DFT results

AlN(0001), with NH2 on three in four of the top Al atoms and NH3 on the rest, reaction N-H* + HfCp(OMe)3 → N-Hf(OMe)3* + CpH (HfCp(OMe)3 = (cyclopentadienyl)trimethoxohafnium), 1.00 nm² cell, gas at 10 Pa
functional: transition-state theory on r2SCAN+rVV10
remark: this method missed its lab check on sticking probabilities; a lower path may exist; the polar slab has an unscreened field; with estimated vibrations
log10 of the prefactor of the reaction from the adsorbed state in s⁻¹ at 250 °C: 11.2
log k (base 10, k in s⁻¹) for the surface reaction from the adsorbed state at 250 °C: -5.0

a-Al2O3/a-InGaZnO4 interface with a nearby oxygen vacancy, 0.2 Å into the amorphous InGaZnO4 from interface 1, at a site bonded to 1 Al + 1 Ga + 1 Zn
functional: HISS
remark: one site in one model; the glass itself may hold the carrier; a lower structure may be missing; the same calculation in HSE06 missed its lab check
+2/0 trap level above the valence band edge of amorphous InGaZnO4: 3.33 eV

3R-MoS2 in R3m, interstitial Ru
functional: HSE06
nearest-neighbour Ru–S distance, charge state +2: 2.36 Å
nearest-neighbour Ru–S distance, charge state +1: 2.32 Å
nearest-neighbour Ru–S distance, charge state 0: 2.29 Å
nearest-neighbour Ru–S distance, charge state -1: 2.17 Å
nearest-neighbour Ru–S distance, charge state -2: 2.18 Å

uncovered β-Ga2O3(010), reaction MoO2Cl2 → MoO2Cl* + Cl* (dissociative adsorption), 1.37 nm² cell
functional: rev-vdW-DF2//r2SCAN+rVV10
remark: not checked against measurements
E_ads of the unreacted molecule (negative = bound): -2.76 eV
reaction energy relative to the separated reactants: -2.93 eV
ΔE_rxn from the separated reactants to the product, at the most favourable site found: -3.97 eV

hydroxylated (001) face of monoclinic-phase HfO2 bearing 7.6 bridging OH groups per square nanometer, surface Hf atom (bonded to 6 O, and to N of the adsorbate; 0.9 Å below the adsorbate-free surface's top heavy atom) beside the adsorbed product of the step O-H* + O-Hf(NEtMe)3* → (O)2Hf(NEtMe)2* + HNEtMe (earlier: Hf(NEtMe)4 binds at O-H and loses NEtMe as HNEtMe), coverage 0.95 per nm²
functional: r2SCAN on r2SCAN+rVV10 geometries
remark: the product may have lower forms
Hf Bader charge (ground state): 2.63 e
q_Bader(Hf) with the core hole (hole charge included): 2.76 e

rutile SnO2 in P42/mnm, Fe on Sn's site, charge 0, spin 2, about D2h symmetry, nucleus: Sn with 6 O at 2.05 to 2.12 Å, 3.7 Å from the atom with the most spin, mean of 4 alike
functional: PBEsol on HSE06 geometries
remark: the isotropic part lacks core polarization
Fermi contact term of the ¹¹⁹Sn hyperfine interaction: -10.2 MHz
axial hyperfine parameter b(¹¹⁹Sn) in A∥ = a + 2b: -0.95 MHz

MoO2I2 + SiF2 → MoO2(SiF2I)I (insertion, gas phase)
functional: r2SCAN-D4//ωB97X-D3(BJ)
remark: the same calculation in ωB97M-V missed its lab check on transition metals' reaction enthalpies; a species has a lower, rearranged form
enthalpy change of the reaction at 298 K: -97.8 kJ/mol

corundum (Al2O3), defect pair of aluminum-site silicon and aluminum-site carbon, charge +2
functional: r²SCAN
q_Bader(O) averaged over 3 atoms 1.6 Å from the defect center: -1.64 e
q_Bader(O) averaged over 3 atoms 2.1 Å from the defect center: -1.38 e
q_Bader(O) averaged over 3 atoms 3.1 Å from the defect center: -1.66 e
q_Bader(Al) averaged over 2 atoms 3.1 Å from the defect center: 2.51 e
q_Bader(O) averaged over 2 atoms 3.5 Å from the defect center: -1.67 e
q_Bader(Al) averaged over 3 atoms 3.8 Å from the defect center: 2.51 e

EtCp overlayer on the (111) face of nickel, 0.85 nm² cell
functional: optB88-vdW//rev-vdW-DF2
remark: not checked against measurements
E_f per adsorbate at 1.2 nm⁻² (average, referenced to CH4(g) and H2(g)): 5.27 eV
E_f per adsorbate at 2.4 nm⁻² (average, referenced to CH4(g) and H2(g)): 5.46 eV
E_f per adsorbate at 3.5 nm⁻² (average, referenced to CH4(g) and H2(g)): 6.00 eV

In-Ga-O in the amorphous phase (In:Ga at. ratio 1:2), O atom (bonded to 2 In and 1 Ga; 3.92 Å from the defect) at an O vacancy holding one H (charge +1; as H on metal; the missing O was bonded to 2 In and 2 Ga; nearest metals Ga at 1.8 Å, Ga at 2.2 Å, In at 2.3 Å, In at 2.7 Å and Ga at 3.5 Å)
functional: HSE06 on r2SCAN geometries
remark: such values missed their lab check; a learned potential made the glass; includes a lasting rearrangement of the glass
electric quadrupole coupling constant C_Q of the O-17 nucleus: 6.29 MHz

adsorbed CH2 on bare Mo(110), coverage 0.89 per nm², intact
functional: RPBE
remark: the same calculation in r2SCAN+rVV10 missed its lab check
electronic adsorption energy ΔE_ads, exothermic negative: -4.31 eV

α-GaN, gallium-site indium, neutral, 1e20 defects/cm³, averaged over directions
functional: PBEsol (partly with r2SCAN force constants) + T-matrix and Boltzmann transport
remark: the same calculation in r2SCAN missed its lab check
κ_lat(200 K): 212 W/(m·K)
κ_lat(400 K): 109 W/(m·K)
κ_lat(600 K): 74.2 W/(m·K)

8-formula-unit CaTiO3 perovskite supercell with 2 Hf substituted for Ti, one quasi-random cell, stress-free, space group P21
functional: r2SCAN+rVV10
remark: not checked against measurements
greatest distance of any O atom from its ideal site: 0.64 Å

clean (111) facet of Cu, reaction Hf(MeCp)2Me(OMe) → Hf(MeCp)2(OMe)* + Me* (Hf(MeCp)2Me(OMe) = methoxo(methyl)bis(methylcyclopentadienyl)hafnium) at a full inhibitor layer of acetic acid (bound by AcOH → C2H3O2* + ½ H2; 6.7 per nm²), 1.48 nm² cell, gas at 10 Pa
functional: transition-state theory on r2SCAN+rVV10
remark: not checked against measurements; a higher saddle may lie on the way; a lower path may exist; an unconfirmed saddle; its electronic state is in doubt; the inhibitors move aside, over an unknown barrier; with estimated vibrations
log10 of the prefactor of the reaction from the adsorbed state in s⁻¹ at 250 °C: 11.6
log k (base 10, k in s⁻¹) for the surface reaction from the adsorbed state at 250 °C: -14.4

clean C54 TiSi2(001) surface, surface Ti atom (bonded to 8 Si, and to I of the adsorbate; 0.1 Å above the adsorbate-free surface's top heavy atom; one of 2 alike) beside intact adsorbed HfI4, coverage 0.64 per nm²
functional: RPBE ΔSCF on r2SCAN+rVV10 geometries
remark: its lab check passed, but had no case like this; the thin slab distorts; the surface is metastable, as it has a lower form
binding energy offset of the titanium 2p3/2 photoemission peak from the substrate's own peak: 0.56 eV

amorphous Si3N4 with 4.3×10¹⁴ cm⁻² NH2 and 4.3×10¹⁴ cm⁻² NH, methanesulfonic acid adsorbed, 1.16 nm² cell
functional: transition-state theory on ωB97M-V//r2SCAN+rVV10
remark: not checked against measurements; one patch of a glass that a learned potential made; the slab has a lower form
Arrhenius activation energy Ea,des for desorption of the intact molecule, T = 250 °C: 0.99 eV
log10 of the rate constant for non-dissociative desorption in s⁻¹ at 150 °C: 5.7
log10 of the rate constant for non-dissociative desorption in s⁻¹ at 250 °C: 8.0
log10 of the rate constant for non-dissociative desorption in s⁻¹ at 350 °C: 9.5
log10 of the rate constant for non-dissociative desorption in s⁻¹ at 450 °C: 10.6

platinum silicide (PtSi) in Pnma, No. 62, isolated [100] nanowire with a diameter of 0.45 nm, made, 6 atoms per repeat, as Pt3Si3
functional: r²SCAN
remark: this method missed its lab check on elements' work functions; partly reconstructed from the ideal cut; counted from a Fermi level inside its gap
workfunction ϕ: 4.61 eV

(0001)-oriented wurtzite Al0.67Sc0.33N between short-circuited titanium-terminated TiN(111) electrodes, 8 cation planes thick, ordered alloy with zigzag chains of the rarer cation, rock-salt TiN strained to fit the film, abrupt single-domain model, with 1/3 N removed for each outermost cation at its top interface, polarized toward the top interface, planes counted from the interface that the polarization points away from
functional: r2SCAN+rVV10
remark: not checked against measurements; the electrode is strained by up to 5.6%
average cation charge from Bader analysis in cation layer 7: 2.18 e
average cation charge from Bader analysis in cation layer 8: 1.05 e

polar orthorhombic Hf0.5Zr0.5O2 (space group 29) with cation-site Pb at 3.12% and compensating O vacancies on 1.56% of the O sublattice, stress-free, one quasi-random Zr16Hf15PbO63 cell, uniform polarization reversal with oxygen crossing the cation planes, through Pbcm
functional: r2SCAN+rVV10
volume per cation site (TS): 32.87 Å^3
theoretical bandgap (at the transition state): 3.52 eV

clean Co(0001) single-crystal surface, ordered monolayer of the carboxylic acid C3H6O2 (R-COOH → RCOO* + ½ H2, R = ethyl), 5.44 molecules per nm², 2 per cell
functional: rev-vdW-DF2
remark: not checked against measurements
reaction energy per molecule relative to the uncoated surface and gas-phase molecules (negative = favorable): -1.09 eV
grafting energy per unit area from the vapour onto the ungrafted surface (negative = favourable): -5.9 eV/nm²
bare-substrate work function: 5.23 eV

reaction Al(CH3)* → Al* + CH3* on Al-terminated θ-CuAl2(001)
functional: harmonic transition-state theory on rev-vdW-DF2
remark: this method missed its lab check on barriers
lg(k_fwd/s⁻¹) at 200 °C: 8.5
lg(k_fwd/s⁻¹) at 300 °C: 9.1
lg(k_fwd/s⁻¹) at 400 °C: 9.4
log10 of the reverse rate constant in s⁻¹ at 300 °C, per site at unit coverages: 7.9

dissociation of adsorbed cyclo[C(C(CH2)(CH3))CHCHC(CH3)CHCH] into cyclo[C(C(CH)(CH3))CHCHC(CH3)CHCH]* and H* on Ru(10-11)
functional: r2SCAN+rVV10//rev-vdW-DF2
remark: the same calculation in rev-vdW-DF2 missed its lab check
Ea from the adsorbed reactant: 0.44 eV
ETS relative to the gas-phase reactant: -4.29 eV

Σ25 (534)[11-2] symmetric tilt grain boundary in CsCl-type NiAl
functional: LAK + Landauer transport
remark: the same calculation in r2SCAN missed its lab check on pure metals' clean boundaries
area-normalized resistance: 0.582 fΩ m²
⟨R⟩, average electron reflection probability: 38.3 %
Landauer conductance divided by cross-sectional area: 0.6578 ×10¹⁵ S/m²

rhombohedral-stacked MoSe2 bilayer in the AbA BcB configuration, at +2% biaxial strain, sites lettered from the bottom, anions in capitals
functional: HSE06 on r2SCAN+rVV10 geometries
remark: not checked against measurements
EVB(K) − E_(VB−1)(K): 58 meV
interlayer electrostatic potential difference (top minus bottom, averaged over each layer's atoms): -51.8 mV

amorphous SiOCN (hydrogen content 11 at.%, cell composition Si40O40N18C10H14), reaction Si-C + NH3 → Si-NH2 + H-C of one molecule with one Si-C bond, at one 1.84 Å bond picked as typical, with the attacked Si bonded to 1 O and 3 C, and the leaving C to 2 H and 2 Si at angles of 105°, 109° and 114° to the bond
functional: PBE0-D3(BJ) on r2SCAN+rVV10 geometries
remark: not checked against measurements; the glass is a bond-switching model; other bonds change too
energy of the pre-reaction complex relative to the gas-phase molecule and the bare glass: -0.60 eV

electron-impact fragmentation of SiF2Br2 gas into the cation SiF2Br⁺ and the atomic anion Br⁻
functional: B2GP-PLYP-D3(BJ)//ωB97X-D3(BJ)
remark: not checked against measurements
thermodynamic energy threshold E_thr at 0 K: 9.16 eV

the gas-phase ligand exchange MoO2F2 + SiH2Cl2 → MoO2ClF + SiH2ClF
functional: transition-state theory with Eckart tunneling on PBE0-D3(BJ)//ωB97X-D3(BJ)
remark: not checked against measurements
log10 of the high-pressure-limit rate constant (cm³ molecule⁻¹ s⁻¹) at 100 °C: -22.0
log10 of the high-pressure-limit rate constant (cm³ molecule⁻¹ s⁻¹) at 200 °C: -20.5
log10 of the high-pressure-limit rate constant (cm³ molecule⁻¹ s⁻¹) at 300 °C: -19.5
log10 of the high-pressure-limit rate constant (cm³ molecule⁻¹ s⁻¹) at 400 °C: -18.8

monoclinic (P21/c) Hf0.25Zr0.75O2 with Ca on 3.12% of the cation sites and compensating vacancies on 1.56% of the O sites, stress-free, one quasi-random Zr24Hf7CaO63 cell
functional: r²SCAN
remark: not checked against measurements
⟨ε∞⟩: 4.72

alpha-quartz SiO2, defect pair of interstitial hydrogen and silicon-site carbon, charge 0, spin 1/2, about C1 symmetry, nucleus: Si with 4 O at 1.60 to 1.65 Å, 2.67 Å from the atom with the most spin
functional: PBEsol on HSE06 geometries
remark: this charge is never the stable one
N↑ − N↓ in the atom's Voronoi cell: 0.005 electrons

beryllium boride (Be4B) in P4/nmm, No. 129, r2SCAN structure
functional: PBEsol + Boltzmann transport with a constant mean free path
remark: the same calculation in r2SCAN missed its lab check; so anisotropic that a polycrystal's value can lie far from the mean
Hall carrier density at 295 K from the absolute value of the average Hall coefficient: 8.88 ×10²² cm⁻³
295 K Hall mobility per nm of MFP: 0.500 cm²/Vs

the gas-phase dissociative ionization e⁻ + [LiBr]2 → LiBr⁺ + LiBr + 2 e⁻
functional: B2GP-PLYP-D3(BJ)//ωB97X-D3(BJ)
remark: not checked against measurements
thermodynamic energy threshold E_thr at 0 K: 11.09 eV

4H-SiC, interstitial hydrogen, 4H polytype, charge 0, spin 1/2, about C3v symmetry, nucleus: Si with 4 C at 1.89 to 1.91 Å and 1 H at 1.94 Å, 1.94 Å from the atom with the most spin, mean of 3 alike
functional: r2SCAN on HSE06 geometries
remark: this charge is never the stable one; the isotropic part lacks core polarization
²⁹Si isotropic hf coupling (Axx + Ayy + Azz)/3: -32.6 MHz
axial component b of the ²⁹Si hyperfine tensor (A∥ = a + 2b): 1.04 MHz